Computed values

Crystal & System & Functional & Result \\
\hline
CuF₂(OH)(H₂O)⁻ (aq) & square planar, doublet & ωB97M-V/SMD//B3LYP-D4 with no outer waters & minimum copper–fluorine Wiberg bond index 0.21; largest Wiberg index of any bond between copper and fluorine 0.23; Cu-OH bond order (Wiberg) 0.31; Wiberg bond index for Cu–O(aqua) 0.14 \\
[CuF₃]²⁻(aq) & distorted T-shaped, singlet & ωB97M-V/SMD//B3LYP-D4 with no outer waters & minimum copper–fluorine Wiberg bond index 0.07; largest Wiberg index of any bond between copper and fluorine 0.20 \\